{"compound": "antipolar o-ZrO₂ (001) film (Pbca, freestanding, 6 cation layers thick)", "system": "Miller indices based on a 10.1 × 5.3 × 5.1 Å unit cell, unpassivated, 2 Al_Zr + 1 V_O per 53 Å² cell, Al in the first subsurface cation layer", "method": "r2SCAN on r2SCAN+rVV10 geometries", "remark": "not checked against measurements; includes a lasting rearrangement of the host", "energy of solution with corundum consumed and monoclinic ZrO₂ released [eV per Al]": 0.508, "change in vacuum-level discontinuity on dopant incorporation (surface near the dopants minus remote surface) [eV]": 1.10}